DFT results

PET-OMAD-S (machine-learned potential) run on ordered In0.6Ga0.4P (I-4m2) finished: bulk modulus B0 = 69 GPa
GGA-PBEsol run on Au2In2Te3Se (P1) finished: bulk modulus B0 = 26 GPa
GGA-PBEsol run on Zr6CoIn2 (P-62m) finished: bulk modulus B0 = 108 GPa
GGA-PBEsol run on Cs2Cd2OSe2 (C2/m) finished: bulk modulus B0 = 25 GPa
SOGGA run on Ca3MgN (Pm-3m) finished: bulk modulus B0 = 45 GPa
MACE-MPA-0 (machine-learned potential) run on Cr3MnSn2 (P4mm) finished: bulk modulus B0 = 74 GPa
GGA-PBEsol run on RuRh2In2Ga (I4/mmm) finished: bulk modulus B0 = 189 GPa
GGA-PBEsol run on Cd3SbCl3 (Pm) finished: bulk modulus B0 = 12 GPa
SevenNet-0 (machine-learned potential) run on Sr2ScO4 (I4/mmm) finished: bulk modulus B0 = 113 GPa
SevenNet-l3i5 (machine-learned potential) run on FeCo2In3Ga (C2/m) finished: bulk modulus B0 = 97 GPa
EAM (force field) run on CoNiAg (I4mm) finished: bulk modulus B0 = 133 GPa
GGA-PBEsol run on Na2LiTaO4 (Cm) finished: bulk modulus B0 = 62 GPa
PET-OMat-S (machine-learned potential) run on ordered Hf0.5Ti1.5Ge (Fmm2) finished: bulk modulus B0 = 127 GPa
GGA-PBEsol run on CdTl4Sb4S (R3m) finished: bulk modulus B0 = 38 GPa
HSE run on SrPt2In2 (I4/mmm) finished: bulk modulus B0 = 86 GPa
GGA-PBEsol run on Pt2AgZn (Pmm2) finished: bulk modulus B0 = 189 GPa
PBEsol+D4 run on AgSbF4 (P4/mmm) finished: bulk modulus B0 = 86 GPa
PET-MAD-S 1.6 (machine-learned potential) run on TiV3Mo2Ru2N4 (C2) finished: bulk modulus B0 = 237 GPa
vdW-DF2 run on BeGaB (F-43m) finished: bulk modulus B0 = 122 GPa
GGA-PBEsol run on NbCo3Al2 (P4/mmm) finished: bulk modulus B0 = 206 GPa
PET-MAD-S 1.6 (machine-learned potential) run on Au3TaSe2Te2 (Cmm2) finished: bulk modulus B0 = 44 GPa
r²SCAN run on MgAg2Sn (P4/mmm) finished: bulk modulus B0 = 76 GPa
GGA-PBEsol run on Hf3FeRh2 (P4/mmm) finished: bulk modulus B0 = 186 GPa
HSE run on MnNbAl (P6_3/mmc) finished: bulk modulus B0 = 114 GPa
GGA-PBEsol run on Ca2ZrMnO6 (Fm-3m) (remark: not the ground state) finished: bulk modulus B0 = 184 GPa
GGA-PBEsol run on BaCdOS (P6_3mc) finished: bulk modulus B0 = 57 GPa
SevenNet-0 (machine-learned potential) run on Mg2B (P-3m1) finished: bulk modulus B0 = 81 GPa
PET-OMAD-S (machine-learned potential) run on Sr4Pd4SbAs3 (Imm2) finished: bulk modulus B0 = 65 GPa
MACE-MPA-0 (machine-learned potential) run on WCuAl (Imma) finished: bulk modulus B0 = 216 GPa
SevenNet-l3i5 (machine-learned potential) run on Sr2NiSi3 (Pmm2) finished: bulk modulus B0 = 61 GPa
HSE run on Co3CuN (Pm-3m) finished: bulk modulus B0 = 193 GPa
GGA-PBEsol run on Rb3LuBr6 (R-3) finished: bulk modulus B0 = 12 GPa